First-principles data

At the HSE06@PBE level, BaPbZr<sub>2</sub>O<sub>6</sub> (P4/mmm, tetragonal) (under uniaxial strain of +1.6% in the [001] direction) shows a calculated band gap of 4.60 eV.

At the DFT (PBE) level, MgZnO<sub>2</sub> (P3m1, trigonal) (biaxial ε<sub>∥</sub> = +1%, (0001) plane) shows a lattice constant a of 3.333 Å, a lattice constant c of 5.152 Å, a density of 4.077 g/cm³, a mean distance to the nearest neighbour of 2.003 Å, a shortest distance from Mg to its first shell of neighbours of 1.995 Å and a longest distance from Mg to its first shell of neighbours of 2.009 Å.

At the DFT (PBE) level, Mg<sub>2</sub>Zn<sub>3</sub>O<sub>5</sub> (R3m, rhombohedral) (biaxial ε<sub>∥</sub> = -1.6%, (0001) plane) shows an energy relative to the unstrained cell of 5.069 meV/atom and a mean in-plane stress, positive in tension of -3.980 GPa.

At the rev-vdW-DF2 level, WMoTe<sub>4</sub> (P-3m1, trigonal) (under uniaxial strain of -1% in the [0001] direction) shows a volume of 25.2 Å³ per atom.